compound, symmetry, system, functional, remark, result
β-Ga2O3, -, "complex formed by a Zn atom occupying a Ga lattice site and a N atom occupying an O lattice site, charge +3, spin 1/2, on the Ga site with 4 O at a mean 1.84 Å and the O site with 3 Ga at a mean 1.91 Å, about Cs symmetry, nucleus: O with 3 Ga at 1.78 to 1.99 Å, 4.22 Å from the atom with the most spin, mean of 2 alike", DD-PBE0 on HSE06 geometries, -, ¹⁷O hyperfine coupling (A_xx + A_yy + A_zz)/3 -2.32 MHz; electron–nuclear dipolar coupling constant T for ¹⁷O (A∥ = A_iso + 2T) -1.01 MHz; ¹⁷O quadrupolar coupling constant C_Q 6.80 MHz; net spin within the atom's Voronoi cell 0.005 electrons
gas-phase dissociative ionization e⁻ + InMe(OtBu) → In(OtBu) + CH3⁺ + 2 e⁻, -, -, CCSD(T)//ωB97X-D3(BJ), not checked against measurements, thermochemical threshold at 0 K 10.41 eV
a-AlF3, -, "ligand transfer F* + SiHCl(CH3)2 → Cl* + SiHF(CH3)2, which hands Cl to a top Al atom (originally bonded to 5 F), 1.39 nm² cell", ωB97M-V//r²SCAN+rVV10, not checked against measurements; one site of one small amorphous model, ΔE_min of the bound states found relative to the separated reactants -1.56 eV; ΔE_r from the lowest-energy bound state found to the separated products 1.48 eV
wurtzite GaN, P63mc, "B on Ga's site next to interstitial N, charge 0, Cs symmetry, local vibrational mode: the 5th highest of 10", r²SCAN, may lie within the host's longitudinal optical band, harmonic vibrational frequency 754 cm⁻¹; localised-mode wavenumber in the harmonic approximation for ¹⁵N rather than ¹⁴N on the defect's N site 753 cm⁻¹; mode wavenumber in the harmonic approximation (defect B as B-10 rather than B-11) 760 cm⁻¹
"aminated monoclinic HfO2(001), with 3.8 bridging NH2 and 3.8 bridging OH per nm²", -, "F atom (in F5Mo; bonded to Mo; F-Mo 1.88 Å; one of 4 alike) of reacted MoF6 (split into F5Mo (on O) and F (on Hf)), coverage 0.95 per nm²", r²SCAN ΔSCF on r²SCAN+rVV10 geometries, "not checked against measurements; the surface is metastable, as it has a lower form; other products may be lower", "F 1s binding energy minus that of F bonded to Mo in gaseous MoF6 -3.75 eV; initial-state component of the F 1s binding energy shift with respect to F bound to Mo in gaseous MoF6 -2.53 eV; F 1s BE shift due to final-state effects, referenced to F bound to Mo in MoF6 vapor -1.22 eV"
the aqueous cleavage of the Si-O bond of Si(CH3)F2-OSiH3 (a cluster model of a low-k organosilicate) by HF, -, "3 further explicit waters, etchant at 1 mol/L, associative path", r²SCAN-D4/SMD//B3LYP-D4, this method missed its lab check, Gibbs free energy barrier at 25 °C (largest rise from the reactants or any preceding minimum) 48.7 kJ mol⁻¹; lg(k/s⁻¹) per bond from Eyring theory at 25 °C and c(etchant) = 1 mol/L 4.3
"reaction in which the OH⁻ anion, accompanied by the N(CH3)4⁺ cation, splits the Si–C bond of Si(OSiH3)(OH)2–CH3 (a cluster model of a low-permittivity organosilicate) in water", -, "3 further explicit waters, etchant at 1 mol/L, its parts already together, associative path", ωB97M-V/SMD//B3LYP-D4, this method missed its lab check, "relative Gibbs energy of the pre-reactive complex (25 °C, separated reactants as zero) -12.4 kJ mol⁻¹; relative Gibbs energy of TS1 (Si-O formation, 25 °C, separated reactants taken as zero) 39.5 kJ mol⁻¹; free energy ΔG of the reaction intermediate referenced to infinitely separated reactants (adduct, 25 °C) 23.8 kJ mol⁻¹; ΔG‡(TS2) with respect to the separated reactants for Si–C scission with H transfer at 25 °C 118.8 kJ mol⁻¹; free energy of the product complex with respect to the isolated reactants at 25 °C -111.8 kJ mol⁻¹"
CuAl2, I4/mcm, "substrate-free layer, 1.12 nm thick, parallel to the (101) plane, 18 atomic layers, both faces Al-terminated and cut 0.34 Å above the next Cu layer, with 4.3 Cl atoms/nm² adsorbed in an ordered layer on the top face, 300 K, current along [010]", RPBE on rescaled r²SCAN geometries, not checked against measurements, ballistic conductance per unit width 7.09 G₀/nm; ballistic conductance per unit cross-sectional area 0.479 ×10¹⁵ S/m²; per-area ballistic conductance ratio (G/A)/(G/A)_bulk 0.508; (σ/τ)/(σ/τ)_bulk at equal constant τ 0.291